Relaxed structures from a DFT study of an O vacancy near the interface of amorphous Al2O3 on SnO(001)

They can include metastable forms and reference structures, such as a clean host or a free molecule. Learned potentials proposed many of the starting structures, and made any amorphous part.

A periodic cell (Al50O122Sn48, charge +2), relaxed in r2SCAN+rVV10:
220
Lattice="10.7281 0 0 0 10.7281 0 0 0 28.4067" pbc="T T T"
Sn 7.118 1.964 1.612
Sn 9.938 4.701 1.577
Sn 7.139 7.401 1.621
Sn 9.764 10.051 1.616
Sn 1.813 1.935 1.678
Sn 4.493 4.593 1.651
Sn 1.844 7.346 1.838
Sn 4.353 9.935 1.859
O 8.555 3.379 2.703
O 5.873 5.963 2.749
O 8.569 6.069 2.731
O 5.724 0.585 2.818
O 0.38 0.654 2.814
O 0.505 3.347 2.844
O 0.379 8.713 2.825
O 8.381 0.71 2.889
O 3.184 3.259 2.945
O 5.857 3.265 2.886
O 3.197 5.922 2.901
O 0.532 6.032 2.908
O 5.769 8.638 2.942
O 8.445 8.746 2.902
O 3.046 0.594 3.014
O 3.057 8.592 3.168
Sn 9.811 2.026 3.922
Sn 7.234 4.67 3.88
Sn 9.809 7.356 3.941
Sn 4.495 1.947 4.015
Sn 1.821 4.606 4.001
Sn 7.116 10.059 3.986
Sn 4.534 7.223 4.061
Sn 1.647 10.035 4.066
Sn 7.016 1.776 6.403
Sn 10.021 4.716 6.385
Sn 1.777 1.855 6.517
Sn 4.519 4.58 6.517
Sn 1.866 7.288 6.487
Sn 7.156 7.274 6.512
Sn 4.394 9.883 6.498
Sn 9.822 9.931 6.51
O 5.748 0.529 7.565
O 8.572 5.788 7.638
O 0.553 5.924 7.6
O 0.437 8.585 7.631
O 0.426 0.52 7.724
O 3.084 0.511 7.7
O 8.442 0.727 7.692
O 0.284 3.231 7.671
O 3.143 3.21 7.656
O 5.973 3.226 7.699
O 3.208 5.906 7.675
O 5.875 5.929 7.739
O 3.116 8.572 7.742
O 5.779 8.597 7.665
O 8.479 8.611 7.719
Sn 4.455 1.852 8.813
Sn 1.84 4.58 8.803
Sn 9.873 7.245 8.8
Sn 7.101 9.949 8.815
Sn 9.933 1.776 8.893
Sn 7.107 4.663 8.883
Sn 4.482 7.264 8.863
Sn 1.775 9.885 8.862
Sn 1.784 1.779 11.33
Sn 9.961 4.436 11.312
Sn 1.925 7.193 11.311
Sn 9.745 9.928 11.343
Sn 7.127 1.805 11.43
Sn 4.679 4.481 11.361
Sn 7.156 7.18 11.362
Sn 4.406 9.867 11.424
O 3.267 3.115 12.309
O 0.395 8.525 12.35
O 0.332 0.501 12.422
O 0.633 5.847 12.448
O 3.326 5.826 12.377
O 8.658 5.84 12.389
O 3.006 0.471 12.544
O 0.566 3.145 12.518
O 8.596 3.145 12.452
O 5.998 5.821 12.546
O 5.8 8.513 12.479
O 8.476 8.489 12.544
O 8.378 0.434 12.561
O 5.702 0.47 12.57
O 3.094 8.507 12.614
O 5.905 3.164 12.653
Sn 9.921 7.163 13.393
Sn 1.984 4.454 13.565
Sn 4.423 1.84 13.729
Sn 9.871 1.844 13.713
Sn 7.308 4.493 13.724
Sn 4.515 7.148 13.736
Sn 7.081 9.85 13.716
Sn 1.696 9.873 13.708
O 10.504 4.573 15.611
Al 10.428 6.535 15.923
O 1.536 6.261 16.055
O 3.102 8.81 16.37
Al 1.375 4.544 16.576
O 0.123 8.209 16.648
O 8.947 6.065 16.904
O 2.607 3.481 16.995
Al 1.912 7.726 16.959
Al 9.528 4.386 17.091
O 8.887 0.049 17.279
O 0.557 1.644 17.264
O 8.626 2.97 17.536
O 5.815 4.046 17.638
Al 9.871 9.296 17.629
Al 3.87 9.797 17.561
Al 2.187 2.006 17.79
O 3.393 0.715 17.852
Al 9.695 1.526 17.856
O 8.311 8.541 17.945
O 5.648 9.408 17.955
O 0.277 4.717 18.051
Al 7.33 10.219 18.168
Al 6.958 2.976 18.354
Al 8.35 6.851 18.377
O 4.342 6.706 18.464
O 1.711 7.109 18.642
O 6.7 1.235 18.675
O 6.744 6.638 18.892
Al 5.736 5.139 19.002
Al 5.523 7.908 18.962
O 3.025 9.328 19.064
O 10.699 9.439 19.2
Al 0.486 5.924 19.378
O 9.577 1.259 19.575
O 9.444 6.189 19.583
O 2.19 1.948 19.65
Al 3.228 6.165 19.684
Al 3.001 0.282 19.805
O 7.083 4.08 19.781
Al 1.568 8.583 19.923
O 7.67 10.123 19.954
O 1.885 5.015 20.174
O 4.568 5.159 20.418
Al 9.521 10.084 20.44
Al 6.417 0.787 20.452
O 4.551 0.589 20.633
O 5.667 8.401 20.692
Al 2.082 3.308 20.793
O 0.529 7.286 20.773
O 2.977 7.368 21.019
Al 9.964 2.047 21.051
O 1.881 10.009 21.074
O 8.923 8.479 21.303
O 6.233 2.305 21.409
Al 9.393 6.692 21.362
Al 7.208 9.01 21.529
O 0.56 3.063 21.589
Al 7.232 3.897 21.558
O 10.036 0.421 21.81
O 3.548 3.176 21.788
O 8.832 3.162 21.824
Al 4.611 1.801 21.95
O 7.843 5.815 21.889
Al 4.441 7.927 21.9
Al 1.465 6.442 22.077
O 6.84 10.687 22.097
Al 4.326 4.849 22.214
O 10.561 5.598 22.349
O 4.965 6.5 22.731
Al 2.078 9.498 22.735
Al 10.089 3.916 22.923
O 2.609 5.297 22.892
O 6.001 4.328 23.005
O 3.839 9.22 22.955
Al 6.709 6.348 23.143
O 6.885 8.246 23.098
O 1.471 7.864 23.226
Al 10.479 0.594 23.514
O 4.378 1.085 23.545
Al 7.374 0.619 23.606
O 1.337 10.63 23.837
O 10.472 2.307 23.934
O 7.28 2.273 24.133
O 8.939 10.692 24.125
O 9.102 4.415 24.349
Al 4.659 9.988 24.332
O 3.983 3.683 24.64
Al 2.639 4.832 24.621
Al 5.852 3.361 24.668
O 6.403 10.404 24.825
O 7.122 6.631 24.855
Al 1.435 7.454 24.929
Al 6.921 8.445 24.902
Al 3.717 1.849 25.075
O 1.059 4.307 25.205
O 5.122 8.421 25.277
Al 8.375 2.999 25.424
O 2.878 6.445 25.409
O 10.665 6.731 25.485
Al 0.471 2.55 25.576
O 3.576 10.607 25.607
O 2.082 1.841 25.694
Al 10.082 5.034 25.702
Al 1.659 0.017 25.782
O 1.399 8.925 25.808
O 5.272 2.039 25.883
O 6.963 4.03 25.909
Al 9.081 10.611 25.91
O 10.678 0.599 26.008
O 8.469 8.868 26.044
Al 4.312 7.199 26.298
Al 6.299 0.746 26.418
O 8.003 1.183 26.444
Al 7.052 5.714 26.355
O 9.838 3.332 26.463
Al 9.589 7.56 26.687
O 8.755 5.989 26.889
O 5.541 6.235 27.033
Al 3.871 9.986 27.323
O 3.403 8.234 27.437
Al 1.593 8.698 27.575
O 5.488 10.535 27.61
O 2.137 10.406 27.707
O 10.689 8.136 27.93

A periodic cell (Al50O122Sn48, charge +2), relaxed in HSE06+D3(BJ):
220
Lattice="10.7281 0 0 0 10.7281 0 0 0 28.4067" pbc="T T T"
Sn 9.947 4.679 1.628
Sn 1.798 1.942 1.71
Sn 7.123 1.937 1.66
Sn 4.524 4.59 1.68
Sn 7.161 7.364 1.661
Sn 9.753 10.034 1.665
Sn 1.848 7.366 1.851
Sn 4.346 9.941 1.868
O 8.564 3.344 2.742
O 0.363 0.656 2.836
O 5.905 5.941 2.799
O 8.6 6.032 2.786
O 5.705 0.565 2.859
O 8.368 0.675 2.941
O 5.871 3.244 2.921
O 0.513 3.35 2.905
O 3.224 5.944 2.893
O 0.563 6.04 2.924
O 5.761 8.621 2.923
O 0.377 8.716 2.861
O 8.44 8.707 2.945
O 3.027 0.609 3.024
O 3.199 3.275 2.952
O 3.056 8.611 3.181
Sn 7.248 4.641 3.922
Sn 4.483 1.944 4.03
Sn 9.809 2.007 3.961
Sn 1.852 4.623 4.011
Sn 9.829 7.341 3.971
Sn 7.098 10.022 4.008
Sn 4.538 7.23 4.061
Sn 1.651 10.04 4.079
Sn 7.008 1.767 6.414
Sn 10.046 4.718 6.396
Sn 1.779 1.862 6.524
Sn 4.537 4.589 6.523
Sn 1.88 7.294 6.494
Sn 7.163 7.279 6.516
Sn 4.392 9.894 6.504
Sn 9.831 9.917 6.515
O 5.737 0.535 7.575
O 3.157 3.222 7.649
O 8.599 5.759 7.643
O 0.58 5.919 7.6
O 0.444 8.579 7.632
O 5.785 8.604 7.648
O 0.42 0.511 7.721
O 3.076 0.524 7.709
O 8.434 0.738 7.696
O 0.28 3.224 7.676
O 6.008 3.235 7.694
O 3.233 5.918 7.68
O 5.898 5.941 7.748
O 3.122 8.584 7.747
O 8.485 8.6 7.724
Sn 4.452 1.857 8.81
Sn 1.867 4.59 8.799
Sn 9.884 7.239 8.797
Sn 7.106 9.946 8.808
Sn 9.938 1.768 8.883
Sn 7.121 4.67 8.878
Sn 4.497 7.278 8.856
Sn 1.777 9.888 8.858
Sn 1.79 1.793 11.313
Sn 9.969 4.434 11.293
Sn 4.676 4.505 11.341
Sn 1.932 7.203 11.302
Sn 9.754 9.909 11.337
Sn 7.135 1.808 11.394
Sn 7.177 7.193 11.352
Sn 4.415 9.888 11.394
O 3.266 3.143 12.285
O 0.335 0.496 12.394
O 8.603 3.135 12.418
O 0.644 5.848 12.425
O 3.336 5.848 12.369
O 8.681 5.833 12.374
O 0.403 8.514 12.353
O 5.814 8.536 12.436
O 8.377 0.423 12.521
O 3.011 0.493 12.515
O 5.703 0.489 12.535
O 0.571 3.144 12.502
O 6.013 5.84 12.523
O 5.912 3.182 12.601
O 3.108 8.531 12.575
O 8.493 8.473 12.552
Sn 9.936 7.146 13.384
Sn 1.985 4.466 13.547
Sn 9.875 1.841 13.676
Sn 4.433 1.862 13.687
Sn 7.314 4.493 13.685
Sn 4.531 7.174 13.7
Sn 1.713 9.886 13.678
Sn 7.082 9.862 13.684
O 10.505 4.578 15.642
Al 10.426 6.535 15.932
O 1.532 6.271 16.07
O 3.09 8.82 16.392
Al 1.371 4.559 16.596
O 0.113 8.216 16.657
O 8.951 6.071 16.92
O 2.587 3.473 16.984
Al 1.898 7.739 16.969
Al 9.54 4.398 17.126
O 8.886 0.054 17.298
O 0.546 1.648 17.29
O 8.636 2.986 17.575
Al 9.868 9.301 17.647
Al 3.865 9.8 17.58
O 5.822 4.052 17.662
Al 2.176 2.011 17.8
O 3.377 0.715 17.865
Al 9.69 1.53 17.883
O 8.309 8.551 17.958
O 5.65 9.418 17.966
O 0.287 4.739 18.075
Al 7.332 10.229 18.188
Al 6.963 2.989 18.383
Al 8.354 6.863 18.387
O 4.352 6.718 18.479
O 6.709 1.246 18.695
O 1.718 7.127 18.652
O 6.749 6.647 18.895
Al 5.738 5.152 19.013
Al 5.532 7.917 18.97
O 3.035 9.339 19.083
O 10.7 9.447 19.21
Al 0.494 5.95 19.394
O 9.581 1.253 19.597
O 9.453 6.213 19.591
O 2.2 1.967 19.657
Al 3.234 6.188 19.695
Al 3.006 0.298 19.809
O 7.075 4.095 19.802
Al 1.576 8.6 19.93
O 7.672 10.132 19.967
O 1.891 5.041 20.189
O 4.564 5.171 20.418
Al 9.527 10.096 20.449
Al 6.417 0.794 20.464
O 4.553 0.612 20.636
O 5.676 8.411 20.694
Al 2.088 3.328 20.794
O 0.538 7.305 20.777
O 2.986 7.385 21.026
Al 9.972 2.047 21.066
O 1.888 10.023 21.074
O 8.926 8.491 21.308
O 6.242 2.31 21.419
Al 9.399 6.707 21.366
Al 7.215 9.024 21.527
O 0.56 3.082 21.572
Al 7.236 3.904 21.569
O 10.048 0.425 21.82
O 3.552 3.191 21.787
O 8.837 3.171 21.817
Al 4.615 1.82 21.948
O 7.856 5.826 21.897
Al 4.452 7.939 21.9
Al 1.478 6.451 22.068
O 6.836 10.695 22.098
Al 4.331 4.863 22.208
O 10.572 5.612 22.335
O 4.976 6.509 22.719
Al 2.088 9.501 22.727
Al 10.098 3.931 22.899
O 2.621 5.312 22.89
O 6.002 4.339 22.998
O 3.847 9.23 22.95
Al 6.713 6.367 23.13
O 6.883 8.259 23.089
O 1.486 7.869 23.218
Al 10.484 0.6 23.525
O 4.386 1.099 23.536
Al 7.367 0.636 23.6
O 1.343 10.633 23.82
O 10.484 2.321 23.905
O 7.284 2.288 24.126
O 8.929 10.71 24.106
O 9.117 4.426 24.328
Al 4.665 10.005 24.319
O 3.988 3.691 24.633
Al 2.652 4.844 24.613
Al 5.854 3.37 24.659
O 7.124 6.651 24.838
O 6.404 10.417 24.816
Al 1.454 7.459 24.916
Al 6.923 8.458 24.888
Al 3.723 1.858 25.061
O 1.072 4.319 25.191
O 5.128 8.441 25.271
Al 8.383 3.025 25.397
O 2.894 6.453 25.402
Al 0.479 2.567 25.539
O 10.683 6.738 25.463
O 3.581 10.626 25.587
O 2.083 1.849 25.669
Al 10.094 5.045 25.676
Al 1.663 0.026 25.752
O 1.419 8.933 25.783
O 5.276 2.054 25.871
O 6.971 4.049 25.887
Al 9.072 10.621 25.882
O 10.675 0.6 25.953
O 8.479 8.877 26.019
Al 7.062 5.733 26.332
Al 4.323 7.216 26.289
Al 6.295 0.757 26.407
O 8 1.18 26.441
O 9.847 3.34 26.431
Al 9.607 7.571 26.655
O 8.769 6.003 26.856
O 5.557 6.255 27.015
Al 3.868 9.999 27.298
O 3.407 8.248 27.428
Al 1.599 8.716 27.546
O 5.472 10.561 27.6
O 2.139 10.419 27.678
O 10.705 8.147 27.896

A periodic cell (Al50O122Sn48, charge +1, net moment 1 μB), relaxed in HSE06+D3(BJ):
220
Lattice="10.7281 0 0 0 10.7281 0 0 0 28.4067" pbc="T T T"
Sn 7.136 1.888 1.714
Sn 4.54 4.576 1.718
Sn 9.953 4.648 1.677
Sn 7.149 7.311 1.701
Sn 9.72 10.024 1.716
Sn 1.8 1.968 1.755
Sn 1.822 7.395 1.866
Sn 4.323 9.945 1.89
O 0.352 0.669 2.836
O 8.586 3.284 2.779
O 8.6 5.972 2.821
O 5.697 0.527 2.888
O 5.895 3.203 2.944
O 5.907 5.899 2.867
O 3.217 5.979 2.858
O 0.561 6.051 2.922
O 5.721 8.584 2.903
O 0.341 8.722 2.896
O 3.02 0.633 3.039
O 8.365 0.617 3.009
O 3.224 3.305 2.987
O 0.533 3.359 2.966
O 8.402 8.648 2.961
O 3.027 8.642 3.179
Sn 9.821 1.981 4.016
Sn 7.258 4.593 3.973
Sn 1.868 4.656 4.045
Sn 9.816 7.315 4.01
Sn 4.488 1.935 4.074
Sn 4.512 7.228 4.08
Sn 7.067 9.964 4.053
Sn 1.636 10.054 4.112
Sn 7.038 1.733 6.474
Sn 1.778 1.903 6.536
Sn 4.579 4.553 6.534
Sn 10.037 4.681 6.462
Sn 7.175 7.198 6.532
Sn 1.858 7.326 6.52
Sn 4.354 9.876 6.532
Sn 9.768 9.935 6.534
O 5.695 0.48 7.604
O 3.248 5.929 7.621
O 0.577 5.976 7.631
O 5.754 8.53 7.622
O 3.023 0.544 7.708
O 8.366 0.511 7.713
O 0.338 0.609 7.66
O 3.23 3.234 7.674
O 5.961 3.152 7.714
O 0.504 3.305 7.704
O 8.622 5.8 7.659
O 8.45 8.522 7.731
O 0.404 8.645 7.655
O 5.936 5.843 7.756
O 3.086 8.599 7.804
Sn 4.456 1.841 8.822
Sn 9.784 1.924 8.766
Sn 7.237 4.524 8.838
Sn 1.909 4.604 8.8
Sn 4.505 7.224 8.838
Sn 9.881 7.249 8.814
Sn 7.068 9.857 8.818
Sn 1.702 9.96 8.848
Sn 1.774 1.817 11.263
Sn 9.99 4.433 11.264
Sn 4.683 4.473 11.291
Sn 7.171 7.14 11.306
Sn 1.932 7.223 11.276
Sn 4.382 9.845 11.348
Sn 9.736 9.923 11.293
Sn 7.14 1.752 11.351
O 0.317 0.53 12.344
O 3.276 3.147 12.299
O 3.342 5.85 12.32
O 8.617 3.102 12.357
O 8.699 5.792 12.368
O 0.655 5.88 12.4
O 5.782 8.474 12.393
O 0.374 8.553 12.353
O 5.687 0.425 12.475
O 8.361 0.393 12.531
O 2.992 0.494 12.461
O 0.582 3.178 12.499
O 6.021 5.777 12.499
O 8.458 8.432 12.534
O 5.931 3.108 12.557
O 3.083 8.529 12.603
Sn 9.927 7.149 13.353
Sn 2.007 4.482 13.514
Sn 4.435 1.817 13.633
Sn 9.87 1.84 13.637
Sn 7.322 4.437 13.635
Sn 7.053 9.807 13.642
Sn 1.692 9.911 13.64
Sn 4.529 7.144 13.662
O 10.499 4.575 15.632
Al 10.415 6.535 15.898
O 1.519 6.273 16.063
O 3.083 8.818 16.399
Al 1.368 4.558 16.566
O 0.104 8.216 16.65
O 8.948 6.07 16.91
O 2.58 3.475 16.988
Al 1.884 7.739 16.955
Al 9.54 4.398 17.113
O 8.881 0.056 17.299
O 0.545 1.634 17.3
O 8.637 2.989 17.58
Al 9.865 9.303 17.637
Al 3.861 9.798 17.576
O 5.816 4.05 17.664
Al 2.173 2.011 17.797
O 3.374 0.712 17.872
Al 9.687 1.531 17.883
O 8.306 8.551 17.955
O 5.648 9.419 17.965
O 0.287 4.734 18.064
Al 7.33 10.228 18.182
Al 6.962 2.991 18.379
Al 8.355 6.862 18.375
O 4.358 6.711 18.479
O 1.72 7.127 18.645
O 6.707 1.247 18.694
O 6.752 6.647 18.893
Al 5.734 5.155 19.01
Al 5.533 7.917 18.964
O 3.041 9.335 19.087
O 10.698 9.445 19.202
Al 0.493 5.946 19.377
O 9.578 1.248 19.598
O 9.453 6.212 19.581
O 2.2 1.966 19.657
Al 3.231 6.186 19.688
Al 3.006 0.296 19.803
O 7.072 4.095 19.801
Al 1.574 8.598 19.922
O 7.67 10.129 19.962
O 1.888 5.04 20.184
O 4.559 5.166 20.415
Al 9.527 10.096 20.443
Al 6.415 0.793 20.459
O 4.552 0.609 20.633
O 5.675 8.409 20.689
Al 2.087 3.328 20.789
O 0.537 7.302 20.769
O 2.985 7.38 21.022
Al 9.973 2.04 21.067
O 1.885 10.019 21.069
O 8.925 8.488 21.3
O 6.238 2.307 21.415
Al 9.4 6.705 21.355
Al 7.214 9.022 21.519
O 0.559 3.081 21.567
Al 7.234 3.9 21.565
O 10.051 0.418 21.819
O 3.55 3.188 21.783
O 8.836 3.167 21.81
Al 4.613 1.816 21.945
O 7.857 5.823 21.89
Al 4.451 7.937 21.895
Al 1.476 6.447 22.06
O 6.835 10.693 22.091
Al 4.329 4.86 22.203
O 10.57 5.608 22.327
O 4.976 6.506 22.712
Al 2.086 9.496 22.722
Al 10.097 3.927 22.893
O 2.619 5.308 22.883
O 3.845 9.228 22.945
O 5.999 4.336 22.991
Al 6.714 6.364 23.122
O 6.883 8.255 23.08
O 1.484 7.864 23.211
Al 10.485 0.591 23.529
O 4.38 1.094 23.532
Al 7.363 0.629 23.595
O 1.346 10.626 23.817
O 10.484 2.315 23.894
O 7.279 2.283 24.113
O 8.924 10.701 24.097
O 9.112 4.418 24.317
Al 4.659 9.996 24.322
O 3.984 3.685 24.626
Al 2.648 4.84 24.607
Al 5.849 3.364 24.653
O 7.125 6.645 24.827
O 6.399 10.411 24.807
Al 1.447 7.455 24.912
Al 6.918 8.453 24.88
Al 3.72 1.848 25.061
O 1.067 4.314 25.178
O 5.124 8.43 25.253
Al 8.378 3.014 25.389
O 2.886 6.448 25.394
O 10.673 6.732 25.443
Al 0.477 2.562 25.531
O 3.583 10.624 25.592
O 2.079 1.844 25.664
Al 10.085 5.039 25.669
Al 1.664 0.016 25.761
O 1.421 8.925 25.783
O 10.671 0.592 25.93
O 5.276 2.05 25.863
O 6.969 4.042 25.875
Al 9.067 10.612 25.876
O 8.469 8.87 26.004
Al 7.057 5.726 26.323
Al 4.315 7.217 26.282
Al 6.294 0.752 26.403
O 7.998 1.179 26.42
O 9.843 3.332 26.418
Al 9.597 7.562 26.643
O 8.765 5.991 26.836
O 5.546 6.244 26.988
Al 3.863 10.001 27.323
O 3.407 8.247 27.421
Al 1.592 8.706 27.558
O 5.478 10.547 27.585
O 2.127 10.417 27.666
O 10.69 8.143 27.87

A periodic cell (Al50O122Sn48), relaxed in HSE06+D3(BJ):
220
Lattice="10.7281 0 0 0 10.7281 0 0 0 28.4067" pbc="T T T"
Sn 7.167 1.923 1.738
Sn 4.557 4.599 1.742
Sn 9.972 4.673 1.699
Sn 7.121 7.34 1.719
Sn 9.707 10.049 1.736
Sn 1.837 1.986 1.774
Sn 1.791 7.409 1.881
Sn 4.309 9.977 1.909
O 0.37 0.682 2.831
O 8.631 3.313 2.805
O 3.203 6.003 2.837
O 8.584 6.001 2.801
O 5.712 0.56 2.865
O 5.897 5.93 2.907
O 0.546 6.063 2.948
O 5.676 8.613 2.909
O 0.307 8.733 2.9
O 8.361 8.679 2.95
O 8.386 0.648 3.029
O 5.944 3.238 2.96
O 3.267 3.319 2.989
O 0.576 3.369 2.96
O 3.035 0.644 3.064
O 2.991 8.664 3.159
Sn 9.86 2.002 4.033
Sn 7.281 4.632 3.997
Sn 9.785 7.332 4.037
Sn 4.521 1.96 4.099
Sn 1.877 4.668 4.077
Sn 4.481 7.252 4.094
Sn 7.059 9.998 4.07
Sn 1.624 10.066 4.127
Sn 7.145 1.826 6.495
Sn 1.834 1.908 6.542
Sn 4.614 4.566 6.536
Sn 7.151 7.241 6.538
Sn 1.776 7.279 6.53
Sn 4.347 9.906 6.536
Sn 9.743 9.966 6.533
Sn 9.908 4.523 6.582
O 5.724 0.522 7.572
O 0.357 0.603 7.602
O 3.22 5.928 7.588
O 8.567 5.928 7.641
O 0.346 8.636 7.641
O 5.706 8.567 7.637
O 8.382 0.542 7.732
O 3.048 0.553 7.738
O 3.33 3.242 7.682
O 6.016 3.187 7.72
O 0.667 3.269 7.727
O 0.532 5.942 7.71
O 5.905 5.875 7.748
O 8.399 8.59 7.729
O 3.028 8.599 7.763
Sn 4.52 1.858 8.819
Sn 9.794 1.993 8.751
Sn 1.942 4.611 8.806
Sn 7.294 4.55 8.829
Sn 4.466 7.235 8.812
Sn 9.848 7.264 8.811
Sn 7.047 9.91 8.81
Sn 1.667 9.972 8.815
Sn 1.828 1.816 11.234
Sn 10.022 4.447 11.239
Sn 7.189 1.781 11.315
Sn 4.697 4.49 11.268
Sn 1.913 7.226 11.267
Sn 7.152 7.176 11.285
Sn 4.38 9.86 11.33
Sn 9.751 9.944 11.252
O 0.362 0.528 12.306
O 3.329 3.157 12.326
O 8.69 5.811 12.327
O 3.326 5.853 12.317
O 5.728 0.456 12.413
O 8.672 3.129 12.356
O 0.642 5.88 12.414
O 5.747 8.51 12.403
O 0.346 8.557 12.356
O 8.402 0.422 12.523
O 3.034 0.497 12.489
O 5.987 3.134 12.527
O 0.632 3.179 12.461
O 6.011 5.812 12.494
O 8.418 8.441 12.557
O 3.052 8.529 12.596
Sn 9.9 7.16 13.337
Sn 2.028 4.48 13.498
Sn 4.497 1.825 13.611
Sn 9.912 1.842 13.599
Sn 7.346 4.467 13.599
Sn 4.516 7.158 13.645
Sn 7.058 9.842 13.619
Sn 1.69 9.92 13.62
O 10.486 4.562 15.632
Al 10.397 6.523 15.874
O 1.501 6.266 16.063
O 3.07 8.807 16.42
Al 1.362 4.546 16.543
O 0.089 8.206 16.656
O 8.941 6.06 16.915
O 2.567 3.47 17.007
Al 1.863 7.729 16.95
Al 9.536 4.391 17.112
O 8.873 0.05 17.313
O 0.541 1.613 17.325
O 8.633 2.982 17.596
Al 9.857 9.296 17.639
Al 3.853 9.787 17.587
O 5.807 4.041 17.679
Al 2.167 2.003 17.809
O 3.368 0.702 17.892
Al 9.68 1.523 17.895
O 8.299 8.544 17.963
O 5.641 9.411 17.976
O 0.284 4.722 18.063
Al 7.323 10.219 18.187
Al 6.957 2.984 18.388
Al 8.352 6.853 18.376
O 4.361 6.696 18.492
O 1.717 7.118 18.649
O 6.701 1.24 18.705
O 6.751 6.64 18.906
Al 5.728 5.15 19.019
Al 5.529 7.908 18.972
O 3.045 9.324 19.105
O 10.693 9.437 19.207
Al 0.489 5.933 19.37
O 9.569 1.236 19.612
O 9.449 6.204 19.584
O 2.196 1.956 19.671
Al 3.224 6.176 19.693
Al 3.002 0.287 19.812
O 7.065 4.087 19.812
Al 1.568 8.588 19.925
O 7.663 10.119 19.968
O 1.881 5.031 20.191
O 4.551 5.154 20.424
Al 9.523 10.089 20.448
Al 6.409 0.783 20.467
O 4.547 0.599 20.645
O 5.67 8.399 20.698
Al 2.082 3.32 20.797
O 0.532 7.292 20.773
O 2.98 7.367 21.031
Al 9.97 2.026 21.081
O 1.876 10.007 21.077
O 8.921 8.478 21.305
O 6.231 2.297 21.424
Al 9.397 6.694 21.357
Al 7.211 9.013 21.524
O 0.553 3.073 21.573
Al 7.229 3.888 21.574
O 10.049 0.405 21.831
O 3.544 3.177 21.792
O 8.831 3.155 21.817
O 7.853 5.813 21.896
Al 4.446 7.928 21.903
Al 4.606 1.805 21.957
Al 1.471 6.436 22.064
O 6.832 10.683 22.096
Al 4.323 4.85 22.211
O 10.565 5.598 22.332
O 4.971 6.496 22.717
Al 2.079 9.483 22.729
Al 10.092 3.917 22.901
O 2.614 5.297 22.889
O 5.993 4.327 22.997
O 3.839 9.219 22.953
Al 6.71 6.354 23.126
O 6.88 8.244 23.083
O 1.478 7.851 23.218
Al 10.482 0.576 23.546
O 4.37 1.082 23.542
Al 7.355 0.616 23.604
O 1.345 10.613 23.825
O 10.481 2.303 23.896
O 7.269 2.272 24.113
O 8.916 10.686 24.101
O 9.103 4.402 24.32
Al 4.646 9.982 24.341
O 3.976 3.672 24.632
Al 2.641 4.829 24.615
Al 5.841 3.352 24.659
O 7.122 6.632 24.829
O 6.39 10.399 24.811
Al 1.436 7.444 24.921
Al 6.909 8.44 24.884
Al 3.713 1.831 25.075
O 1.058 4.301 25.178
O 5.115 8.412 25.248
Al 8.368 2.994 25.398
O 2.875 6.436 25.4
O 10.659 6.718 25.438
Al 0.471 2.55 25.535
O 3.58 10.617 25.613
O 2.071 1.832 25.673
Al 10.072 5.026 25.675
O 1.421 8.909 25.793
Al 1.662 10.726 25.783
O 10.663 0.577 25.921
O 5.271 2.039 25.869
O 6.963 4.028 25.877
Al 9.06 10.596 25.882
O 8.454 8.856 26.001
Al 7.046 5.711 26.326
Al 4.303 7.21 26.289
Al 6.289 0.742 26.41
O 7.994 1.173 26.41
O 9.837 3.317 26.419
Al 9.582 7.548 26.642
O 8.756 5.974 26.832
O 5.531 6.226 26.974
O 3.404 8.24 27.428
Al 3.856 9.996 27.369
Al 1.582 8.688 27.581
O 5.485 10.525 27.58
O 2.109 10.405 27.668
O 10.669 8.14 27.857
